Calculated properties

formula, method, remark, result
P-4m2 AlGaAs2(100) [zincblende (110)] on Fm-3m SrF2(110), r²SCAN+rVV10 with HSE06 band edges, -, valence offset (film less substrate) 6.09 eV; conduction offset (film less substrate) -1.23 eV
cubic Xe (111) deposited on rhombohedral KErTe2 (0001), r²SCAN+rVV10 with HSE06 band edges, 4f levels left out, valence offset (film less substrate) -6.02 eV; conduction offset (film less substrate) -0.699 eV
B2 TiTc (110)/tetragonal BaTiO3 (100), r²SCAN+rVV10 with HSE06 band edges, this method failed a lab check: a barrier's change between two metals on one substrate, electron barrier 0.119 eV; hole barrier 3.17 eV
Fm-3m Pd(100) on P21/c Bi2O3(10-1), r²SCAN+rVV10, this method failed a lab check: work of separation, work of separation 0.965 J/m²
"monoclinic SrAl4O7 (001) deposited on tetragonal CdZnTe2 (112) [zincblende (110)], fit 2", r²SCAN+rVV10 with HSE06 band edges, -, valence offset (film less substrate) -2.45 eV; conduction offset (film less substrate) 1.62 eV
"rhombohedral AlF3 (10-14) deposited on cubic RbBr (100), fit 4", r²SCAN+rVV10 with HSE06 band edges, -, valence offset (film less substrate) -4.53 eV; conduction offset (film less substrate) 0.855 eV
orthorhombic NaAlF4 (010) covered by cubic BaTe (100), r²SCAN+rVV10, -, work of separation 0.347 J/m²; shortest distance across 2.98 Å; interface dipole 1.11 eV
rutile IrO2 (110)/orthorhombic BaTiO3 (100), r²SCAN+rVV10 with HSE06 band edges, this method failed a lab check: a barrier's change between two metals on one substrate, electron barrier 1.40 eV; hole barrier 2.11 eV
I4/mmm Li2CN2(100) on P63mc CdSe(10-10), r²SCAN+rVV10, -, work of separation 0.315 J/m²; shortest distance across 2.38 Å; interface dipole -1.02 eV
fcc Cu (100) covered by L21 Co2MnAl (100), r²SCAN+rVV10, -, work of separation 3.30 J/m²; shortest distance across 2.33 Å; contact potential -0.238 eV
Bi(0001) on KCl(110) (rock salt structure), r²SCAN+rVV10, -, spacing 3.35 Å
W (110)/HfO2 (100) (polar orthorhombic hafnia type) stack, r²SCAN+rVV10, this method failed a lab check: a work of adhesion's change between two substrates, work of separation 2.09 J/m²; work of adhesion (at most twice the metal's surface energy) 2.09 J/m²; contact angle 118 degrees
rock-salt PaN (110) covered by hexagonal Pd2Si (10-10), r²SCAN+rVV10, -, work of separation 2.78 J/m²; shortest distance across 2.48 Å; contact potential 1.90 eV
HfN (100) contact to ML MoSSe (Se side down), r²SCAN+rVV10, -, unrelaxed work of separation 1.18 J/m²; spacing 2.93 Å; work function of the contact 2.24 eV; change of vacuum level on adding the sheet 2.52 eV
PtSeTe/WSeS heterobilayer, r²SCAN+rVV10 with HSE06 band edges, this method failed a lab check: barrier for holes, hole barrier from the lower sheet into the upper -0.987 eV
tetragonal Ca3BN3 (110) covered by hexagonal Hf (10-10), r²SCAN+rVV10, -, shortest distance across 2.02 Å; interface dipole 2.42 eV